Computed values

With r2SCAN+rVV10//rev-vdW-DF2, we obtain for the reaction Ru(C2H5)Cp(CO)2* → RuCp(CO)2* + C2H5* on Ru(10-11) (remark: the same calculation in rev-vdW-DF2 missed its lab check; further bonds break past the saddle) a transition-state energy relative to the adsorbed reactant of 0.75 eV and an energy of the activated complex relative to the reactant in the gas phase of -3.15 eV.